rev-vdW-DF2 gives W4SeTe7 [P3m1, #156] ((0001) in-plane biaxial strain of +2%) a lattice parameter a of 3.576 Å, a cell length c of 27.71 Å, a density of 9.242 g cm⁻³, a mean nearest-neighbor separation of 2.720 Å, a minimum distance from Te to its nearest neighbors of 2.743 Å and a maximum distance from Te to its first-shell neighbors of 2.752 Å.